First-principles data

| Crystal | Space group | System | Theory | Surface energy [J/m²] |
|---|---|---|---|---|
| Pt2NiGe | Fmmm | (311) surface, no spin | r2SCAN | 1.63 |
| (011) CuYSe2 surface | P2_1/c | - | r2SCAN | 0.50 |
| (210) Cu2Ti3O surface | P4_132 | - | PBEsol | 2.25 |
| (131) CuZr3O surface | Cmcm | - | r²SCAN+rVV10 | 2.07 |
| (010) In2Sc surface | Cmmm | - | r2SCAN | 0.94 |
| (10-10) NaGeP surface | P6_3mc | - | r²SCAN+rVV10 | 0.81 |
| ZrSn2 | P6222 | (10-10) surface | r2SCAN | 1.17 |
| (111) Mo7SF48 surface | Im-3m | - | r²SCAN+rVV10 | 0.03 |